DFT results

r²SCAN gives Cu₄GeO₄ in P4₂/n a calculated density of 5.99 g/cm3, an E_compound − E_competing phases of 90 meV atom⁻¹ and a cohesive energy of 4.28 eV atom⁻¹.

G₀W₀@r2SCAN predicts that BTGS (Ba₃Ga₃TaSi₂O₁₄) in P321 has a G₀W₀ valence-band complexity factor of 1.9, a G₀W₀ quasiparticle hole mass in the direction of smallest mass of 1.59 mₑ, a mh* (G0W0, heaviest direction) of 17.37 mₑ, an assured Nv*K* for holes from single-shot GW of 1.9 and an assured G0W0 hole DOS effective mass of 5.28 mₑ.